Simulation summary

Compound	Theory	Remark	log10 per-collision reaction probability (singlet PES, HPL, 100 °C)	log10 per-collision reaction probability (singlet PES, HPL, 200 °C)	log10 per-collision reaction probability (singlet PES, HPL, 300 °C)	log10 per-collision reaction probability (singlet PES, HPL, 400 °C)
the gas-phase oxidative addition Mo(EtCp)2 + H2O → MoH(EtCp)2(OH)	transition-state theory with Eckart tunneling on ωB97M-V//ωB97X-D3(BJ)	this method missed its lab check on rates; needs a change of spin, so may be far slower; another path, which needs no crossing of spins, may set the rate; may be far slower at low pressure	-13.7	-12.1	-10.9	-10.1